PBEsol predicts that the band of the Si-O stretch of OH bonded to Si (mixed with the Si-O stretch of O bonded to Hf and Si; the higher in wavenumber of 2 such; one mode per cell) at the reacting site after the step O-H* + O-HfI3* → (O)2HfI2* + HI (earlier: HfI4 binds at O-H and loses I as HI) on amorphous SiO2 with 4.1 OH per nm² (1.5 nm² cell) (remark: not checked against measurements; one small patch, and a learned potential made the glass; the product may have lower forms; rough, from few k-points) has an in-plane IR intensity per cell (x + y) of 410 km/mol. rev-vdW-DF2 predicts that the band of the Si-H stretch of SiH bonded to three Si (3 modes per cell) at the reacting site after the step Si-H* + Hf(OMe)4 → Si-Hf(OMe)3* + MeOH on Si(100)-(2×1), with one H on each dimer atom (1.2 nm² cell) (remark: not checked against measurements; the product may have lower forms) has an IR intensity per cell with the field normal to the surface of 51 km/mol. PBEsol gives the band of the N-H stretch of hydrogen-bonded NH2 bonded to Hf and Si (the higher in wavenumber of 2 such; one mode per cell) at the reacting site before the step N-HfCl2(NH2)* + NH3 → N-HfCl(NH2)2* + HCl (earlier: HfCl4 binds at N-H and loses Cl as HCl, then NH3 replaces the grafted group's Cl with NH2, releasing HCl) on β-phase Si3N4 (0001) surface with areal densities of 6.0 NH2/nm² and 6.0 NH/nm² (slab model with a cell area of 1.5 nm²) (remark: not checked against measurements) an IR intensity per cell with the field normal to the surface of 40 km/mol. rev-vdW-DF2 predicts that the band of the Ga-O stretch of O bonded to Ga and Mo (mixed with the symmetric Mo-O stretch of O bonded to Ga and Mo; the lower in wavenumber of 2 such; one mode per cell) at the reacting site after the step O-H* + O-MoO2Cl* → (O)2MoO2* + HCl (earlier: MoO2Cl2 binds at O-H and loses Cl as HCl) on a-InGaZnO4 (6.9 OH/nm²) (slab model with a cell area of 1.2 nm²) (remark: not checked against measurements; one small patch, and a learned potential made the glass; the product may have lower forms) has an IR intensity per cell with the field normal to the surface of 5.3 km/mol.